Computed values

| compound | symmetry | system | theory | remark | result | lab value |
|---|---|---|---|---|---|---|
| vacancy-ordered double perovskite Cs₂SnCl₆ | No. 225 | under biaxial strain of +0.5% in the (001) plane | DFT-PBEsol | doubtful | hole mass (harmonic mean over directions) 1.689 m_e | - |
| BeMoO₄ | No. 216 | - | DFT-PBEsol | doubtful | hole mass (harmonic mean over directions) 2.416 m_e | - |
| CdPbSe2 | P-4m2 | - | MS2 | - | hole mass (harmonic mean over directions) 0.679 m_e | - |
| zinc-blende ZnS | No. 216 | uniaxially strained by -1% along [110] | DFT (r2SCAN) | - | hole mass (harmonic mean over directions) 0.399 m_e; energy relative to the unstrained cell 0.625 meV/atom; uniaxial stress, positive in tension -0.956 GPa | unstrained ZnS (zincblende, F-43m): hole mass 0.59 m_e (300 K) |
| antifluorite Li₂Te | - | - | DFT (LDA) | - | hole mass (harmonic mean over directions) 0.445 m_e | - |
| wurtzite AlN | - | under biaxial strain of +1% in the (0001) plane | DFT-PBE | - | hole mass (harmonic mean over directions) 0.647 m_e; energy relative to the unstrained cell 2.829 meV/atom; mean in-plane stress, positive in tension 4.311 GPa | - |
| BN | F-43m | -2% biaxial strain in the (001) plane | GLLB-SC | - | hole mass (harmonic mean over directions) 0.547 m_e | - |
| wurtzite BP | - | P = 4 GPa | GFN1-xTB (tight binding) | - | hole mass (harmonic mean over directions) 0.299 m_e | - |
| HgAl₂S₄ | No. 227 | - | DFT (r2SCAN) | - | hole mass (harmonic mean over directions) 0.318 m_e | - |
| K₃AgCl₄ | No. 221 | - | DFT-PBE | doubtful | hole mass (harmonic mean over directions) 1.068 m_e | - |
| rock-salt SrSe | Fm-3m | +1.5% uniaxial strain along [001] | optB86b-vdW | - | hole mass (harmonic mean over directions) 0.422 m_e; energy relative to the unstrained cell 2.022 meV/atom; uniaxial stress, positive in tension 1.437 GPa | - |
| PbTiO₃ | No. 99 | P = 12 GPa | DFT (r2SCAN) | - | hole mass (harmonic mean over directions) 0.435 m_e | - |
| cubic BaF2 | Fm-3m | +3% uniaxial strain along [110], other dimensions held | DFT-PBE | doubtful | hole mass (harmonic mean over directions) 4.427 m_e | - |
| CaTa₂O₆ | No. 162 | - | WC | - | hole mass (harmonic mean over directions) 2.008 m_e | - |
| ordered PbS₀.₅Se₀.₅ | No. 156 | - | revPBE | - | hole mass (harmonic mean over directions) 0.422 m_e; shear modulus (Hill average) 18.77 GPa; Young's modulus (Hill average) 46.23 GPa; elastic constant C11 57.62 GPa; elastic constant C12 24.16 GPa | - |
| Zn₂HgSeTe₂ | No. 119 | - | DFT-PBEsol | doubtful: the gap is so narrow that the bands may be inverted | hole mass (harmonic mean over directions) 0.064 m_e | - |